Calculated properties

We ran DFT (PBEsol) on Pd$_3$Te$_2$ (Cmcm) and found that its net magnetic moment is 0.00 μB/atom.
When double perovskite NiMnSc$_2$O$_6$ is calculated with r²SCAN+U, the net magnetic moment is 0.50 μB/atom.
We ran r2SCAN meta-GGA on Ca$_7$PbHf$_{12}$O$_{32}$ (Cm) and found that its net magnetic moment is 0.00 μB/atom.
When BaSrZnWO6 (I-4) is calculated with r2SCAN meta-GGA, the net magnetic moment is 0.00 μB/atom.
When LiCa2Ge2 (C2/m) is calculated with r2SCAN meta-GGA, the net magnetic moment is 0.00 μB/atom.
We ran r²SCAN+rVV10 on Mo3N2 (Fddd) and found that its net magnetic moment is 0.00 μB/atom.
We ran HSEsol on Sr$_3$Ga$_2$As$_4$ (C2/c) and found that its net magnetic moment is 0.00 μB/atom.
We ran optB86b-vdW on Ba2PtAl (R3m) and found that its net magnetic moment is 0.00 μB/atom.
When ThGeTe (I4/mmm) is calculated with r²SCAN+rVV10, the net magnetic moment is 0.00 μB/atom.
When strontium peroxide (Immm) is calculated with r2SCAN meta-GGA, the net magnetic moment is 0.00 μB/atom.
We ran optB86b-vdW on NaZr$_3$Te$_6$ (P-31m) and found that its net magnetic moment is 0.00 μB/atom.
We ran r²SCAN+rVV10 on IrW$_7$Se$_{16}$ (Amm2) and found that its net magnetic moment is 0.00 μB/atom.
When Ta$_3$Pd$_2$ (I4/mmm) is calculated with DFT (PBEsol), the net magnetic moment is 0.00 μB/atom.
We ran optB86b-vdW on CaBi4Te7 (P-3m1) and found that its net magnetic moment is 0.00 μB/atom.
We ran r2SCAN meta-GGA on Ca$_4$FeZr$_4$Ge$_7$O$_{28}$ (P1) (remark: the magnetic order is undecided) and found that its net magnetic moment is 0.09 μB/atom.
We ran r2SCAN meta-GGA on Ru4Rh5 (R-3m) and found that its net magnetic moment is 0.00 μB/atom.
When Rb$_2$HgSe$_2$ (Pbam) is calculated with r²SCAN+rVV10, the net magnetic moment is 0.00 μB/atom.
We ran r2SCAN meta-GGA on antiperovskite La$_3$SnC and found that its net magnetic moment is 0.00 μB/atom.
When ordered In$_{0.25}$Ga$_{1.75}$O$_3$ (P-1) is calculated with r2SCAN meta-GGA, the net magnetic moment is 0.00 μB/atom.
When Nb$_2$W$_3$ (I4/mmm) is calculated with r2SCAN meta-GGA, the net magnetic moment is 0.00 μB/atom.
We ran r2SCAN meta-GGA on Ta$_5$NbC$_6$ (C2/m) and found that its net magnetic moment is 0.00 μB/atom.
When Sn2O3 (R-3) is calculated with vdW-DF-cx, the net magnetic moment is 0.00 μB/atom.
When pyrite-type MgSe$_2$ is calculated with r2SCAN meta-GGA, the net magnetic moment is 0.00 μB/atom.
When Ce2MgSi2 (P4/mbm) is calculated with r2SCAN meta-GGA (remark: the magnetic order is undecided), the net magnetic moment is 0.40 μB/atom.